Calculated properties

Pd5Sb2 (P6_3cm)
functional: r2SCAN meta-GGA
electron occupation of the 4d subshell per palladium atom: 9.4
occupied Pd 4d band center relative to the Fermi level: -3.07 eV
electron occupation of the 5s subshell per antimony atom: 1.5
occupied Sb 5s band center relative to the Fermi level: -10.34 eV
electron occupation of the 5p subshell per antimony atom: 3.3
occupied Sb 5p band center relative to the Fermi level: -4.48 eV